Calculated properties

formula & space group & system & theory & remark & result \\
\hline
NbBe12 & I4/mmm & geometry optimized at the r²SCAN level & LAK + Boltzmann transport with a constant mean free path & not checked against measurements & transverse orbital magnetoresistance Δρ/ρ (averaged over three axes, with field times mean free path at 100 T nm) 2.3 %; transverse orbital magnetoresistance Δρ/ρ (averaged over three axes, with field times mean free path at 1000 T nm) 49 %; longitudinal orbital magnetoresistance Δρ/ρ (averaged over three axes, with field times mean free path at 100 T nm) 1.2 %; longitudinal orbital magnetoresistance Δρ/ρ (averaged over three axes, with field times mean free path at 1000 T nm) 24 % \\
(101) surface of α-cristobalite SiO2 with a single-silanol density of 4.9 nm⁻² & - & etch step (*O)2GeF2 + H2O(g) → (*O)GeF2(OH) + *OH (H2O breaking the Ge-O back bond; once the site has reacted with 1 HF; Ge in place of the reacting Si atom), cell area 1.63 nm² & transition-state theory on HSE06-D3(BJ)//r2SCAN+rVV10 with a ωB97M-V cluster correction & r2SCAN+rVV10 missed its lab check on barriers & log10 of the rate of crossing the barrier in s⁻¹ (from the gas at 1 Torr, per free site, 25 °C) -3.3; log10 of the rate of crossing the barrier in s⁻¹ (from the gas at 1 Torr, per free site, 250 °C) -1.5; log10 of the rate of crossing the barrier in s⁻¹ (from the gas at 1 Torr, per free site, 600 °C) -0.4; log10 of the rate constant of crossing the barrier in s⁻¹ (from the adsorbed state, 25 °C) 1.6; log10 of the rate constant of crossing the barrier in s⁻¹ (from the adsorbed state, 250 °C) 6.3; log10 of the rate constant of crossing the barrier in s⁻¹ (from the adsorbed state, 600 °C) 8.9 \\
H12Si108 model of a-Si:H with 10% H & - & one H2O molecule, static geometry at the minimum-energy site of one simulation cell, centre 2.54 Å from the closest atom of the guest-free glass, closest contact H···H = 1.83 Å & r2SCAN+rVV10 & a learned potential made the glass; for the intact gas, which may also react with the glass & Bader charge of the molecule -0.05 e; longest bond length in the molecule 0.983 Å; largest displacement of an atom of the glass 0.51 Å; strain energy of the glass 0.40 eV \\
gas-phase dissociative electron attachment e⁻ + GaMe2(OMe) → GaMe(OMe) + CH3⁻ & - & - & r2SCAN-D4//ωB97X-D3(BJ) & not checked against measurements & thermochemical threshold energy at 0 K 3.05 eV \\
4-atom rhodium cluster on the (111) surface of silver & - & unreacted on the surface & r2SCAN+rVV10 & this method missed its lab check; its magnetic state differs between methods & energy of the heaped or upright form less the flat-lying form 1.02 eV \\
F⁻ attack on a Si(CH3)3-NHSiH3 cluster representing SiCN with Si–N bond rupture in aqueous medium & - & reactants plus 3 explicit H2O, etchant conc. 1 M, direct non-adduct route & r2SCAN-D4/SMD//B3LYP-D4 & this method missed its lab check; ωB97M-V's Si-N barriers are far below those from measured etch rates & Gibbs energy barrier at 25 °C (largest rise from the reactants or any minimum reached first) 95.8 kJ/mol; log10 of the Eyring rate per bond in s⁻¹ (25 °C, 1 mol/L of etchant) -4.0 \\
Si(CH3)2(N(C(CH3)(NCH3))(CH3)) adsorbed on Cu(111) & - & - & optB88-vdW//rev-vdW-DF2 & the same calculation in rev-vdW-DF2 missed its lab check & formation energy (against CH4(g), NH3(g), SiH4(g) and H2(g)) 3.21 eV \\
non-crystalline Al2O3 with 7.2 surface OH groups per square nanometer & - & 1,2,4-triazole adsorbed, at a gas pressure of 10 Pa, in a 1.11 nm² simulation cell & transition-state theory on r2SCAN+rVV10 & not checked against measurements; includes a surface proton's move; one patch of a glass that a learned potential made; the slab has a lower form & log10 of the equilibrium fractional coverage by the intact molecule, ignoring reactions (250 °C) -0.1 \\
pristine amorphous HfO2 & - & reaction MoOCl4 → MoOCl3* + Cl*, at a gas pressure of 10 Pa, in a 1.19 nm² simulation cell & transition-state theory on rev-vdW-DF2//r2SCAN+rVV10 & this method missed its lab check on sticking probabilities; an upper limit; no saddle was found; one patch of a glass that a learned potential made; other bonds change too; the adsorbed molecule has a nearly broken bond & log10 of the net rate per site in s⁻¹, ignoring competing reactions (150 °C) 4.2; log10 of the net rate per site in s⁻¹, ignoring competing reactions (250 °C) 4.2; log10 of the net rate per site in s⁻¹, ignoring competing reactions (350 °C) 4.1; log10 of the net rate per site in s⁻¹, ignoring competing reactions (450 °C) 4.1 \\
amorphous In-Ga-Zn-O (In:Ga:Zn = 1:3:2) & - & Ga atom (bonded to 4 O; 3.66 Å from the defect) at an O vacancy holding one H (charge -1; as H on metal; the missing O was bonded to 1 In, 1 Ga and 2 Zn; nearest metals Ga at 1.5 Å, Zn at 1.9 Å, Zn at 2.6 Å, In at 2.7 Å and Ga at 3.6 Å) & HSE06 on r2SCAN geometries & such values missed their lab check; a learned potential made the glass; it may ionize in a larger cell; metals trap two of the electrons, and in HSE06 such forms are almost never as stable as charge +1 & quadrupole coupling C_Q of ⁷¹Ga -20.0 MHz \\
SiHCl* → SiH* + Cl* on Rh(111) & - & - & harmonic transition-state theory on RPBE//rev-vdW-DF2 & - & log10 of the forward rate constant in s⁻¹ (200 °C) 11.2; log10 of the forward rate constant in s⁻¹ (300 °C) 11.5; log10 of the forward rate constant in s⁻¹ (400 °C) 11.7; log10 of the backward rate constant in s⁻¹ (300 °C, per site at unit coverages) 9.2 \\
surface decomposition of CH3CH* to CH3C* + H* on the Al termination of θ-CuAl2(001) & - & - & RPBE//rev-vdW-DF2 & not checked against measurements & reaction energy (each species adsorbed separately) 0.33 eV \\
AlCl3/GaN(0001) with OH and H2O on the top-layer Ga atoms in a 3:1 ratio & - & intact molecule, surface coverage 0.95 nm^-2 & RPBE-D3//r2SCAN+rVV10 & not checked against measurements; the slab has an unscreened polarization field; the surface is metastable, as it has a lower form; a bond of the surface opens & adsorption energy (against half a free Al2Cl6 molecule) -1.65 eV \\
the reaction SiCl* → Cl* + Si* on Si-terminated TiSi(210) (axes b < c < a) & - & - & harmonic transition-state theory on optB88-vdW//rev-vdW-DF2 & the same calculation in rev-vdW-DF2 missed its lab check on barriers & log10 of the forward rate constant in s⁻¹ (200 °C) 11.4; log10 of the forward rate constant in s⁻¹ (300 °C) 11.7; log10 of the forward rate constant in s⁻¹ (400 °C) 11.8; log10 of the backward rate constant in s⁻¹ (300 °C, per site at unit coverages) 9.0 \\
amorphous InGaZnO4 of low density (4.75 g/cm³) & - & Ga atom (neighbours O at 1.83, 1.84 and 1.85 Å; H at 1.59 Å; nearest metal Zn at 2.96 Å; 1.59 Å from the defect) at an O vacancy holding one H (charge -1; as H on metal; the missing O was bonded to 1 In, 2 Ga and 1 Zn; nearest metals Ga at 1.9 Å, Ga at 2.2 Å, In at 2.3 Å, Ga at 2.9 Å and Zn at 3.0 Å) & HSE06 on r2SCAN geometries & such values missed their lab check; a learned potential made the glass; metals trap two of the electrons, and in HSE06 such forms are almost never as stable as charge +1 & quadrupole coupling C_Q of ⁷¹Ga 8.1 MHz; field-gradient asymmetry η 0.17 \\
gas-phase reaction Si(OMe)3(OEt) → SiH(OMe)3 + MeCHO & - & - & PBE0-D3(BJ) & not checked against measurements & reaction enthalpy at 298 K 185.7 kJ/mol; reaction entropy at 298 K and 1 bar 184 J/(mol K) \\